Simulation summary

compound & case & functional & remark & result \\
\hline
monoclinic hafnium dioxide & tin–silicon complex (Sn$_\text{Hf}$–Si$_\text{Hf}$), charge +1, spin 1/2, about C1 symmetry, nucleus: Sn with 6 O at 1.99 to 2.11 Å, part of the defect, 4.86 Å from the atom with the most spin & HSE06 hybrid DFT & - & Voronoi atomic spin population ρ 0.000 electrons \\
interstitial H near the interface of amorphous La2O3 on amorphous HfO2 & 0.1 Å into the amorphous La2O3 from interface 1, bonded to 1 O at charge +1, bonded to 1 Hf + 2 La at charge -1 & HSE06 hybrid DFT & one site in one model; the H stays a proton, with its electrons on the stack's own atoms & total spin moment in charge state 0 1 μB; d(H–O), shortest bond of the H atom, q = 0 0.966 angstrom; IAO partial charge on H (charge state 0) 0.37 e; max. Hirshfeld spin per atom (Hf, q = 0) 0.31 μB \\
amorphous In-Ga-O with In:Ga = 2:1 & O atom (neighbours Ga at 1.93 Å (which has 5 O), In at 2.12 Å (6 O), In at 2.23 Å (6 O), In at 2.26 Å (6 O)), pristine, quenched model 3, 1 eV broadening, energies calibrated against the measured ZnO peak & r²SCAN with a full core hole & such values missed their lab check; a learned potential made the glass & O K-edge absorption onset at a cross section of 0.25 Mb 532.00 eV; intensity-weighted mean energy of the O K-edge absorption (528–548 eV) 538.37 eV; O K-edge XAS peak position (1st of 3 peaks) 534.5 eV; E$_{peak}$ (O K-edge XAS, 2nd of 3 peaks) 536.4 eV; O K-edge XANES peak position (peak 3 of 3) 538.8 eV \\
bare In$_{0.5}$Ga$_{0.5}$As(110) surface & C atom (bonded to 3 H and Si; one of 2 alike) of intact adsorbed SiMe2(NMe2)2, adsorption density 0.69 nm⁻² & PBEsol ΔSCF on r²SCAN+rVV10 geometries & not checked against measurements; the alloy is an ordered stand-in & C 1s BE shift referenced to C attached to 3 H and one Si in BDMADMS vapor -0.19 eV \\
Cl-terminated Si$_{0.5}$Ge$_{0.5}$(100)-(2×1) with one Cl per dimer atom & etch step (*Si)2SiCl2 + H(g) → (*Si)SiHCl2 + *Si• (H• breaking the Si-Si back bond; once the site has reacted with 1 Cl2), at a site with one Si that starts bonded to Cl at 2.04, Cl at 2.06, Si at 2.33 and Si at 2.33 Å, whose 2.33 Å bond breaks, 1.22 nm² cell & RPBE//r²SCAN+rVV10 & not checked against measurements; includes the strain of a crowded layer; one random arrangement of the alloy & product energy relative to the separated reactants -1.81 eV \\
carbon-depositing step CCHCHC* → CHCHC* + C* on the (100) face of rhodium & - & RPBE//rev-vdW-DF2 & - & forward activation barrier from the adsorbed reactant 1.38 eV \\
amorphous In2O3 & In atom (neighbours O at 2.12, 2.12, 2.14, 2.17, 2.27 and 2.33 Å; nearest metal In at 3.10 Å), defect-free, quenched sample 5 & HSE06 ΔSCF on r²SCAN geometries & not checked against measurements; a learned potential made the glass & In 3d binding energy relative to the average for indium in the defect-free film -0.11 eV \\
clean NiSi(010) (Pnma setting, b the shortest axis) & N atom (bonded to 2 C and Ta; N-C 1.45 to 1.46 Å, N-Ta 2.05 Å) of intact adsorbed Ta(NMe2)5, adsorption density 0.44 nm⁻² & r²SCAN+rVV10 & the thin slab distorts; the surface is metastable, as it has a lower form; at best metastable, as a reacted form is lower & z coordinate relative to the highest non-hydrogen atom of the slab without adsorbate 5.0 angstrom \\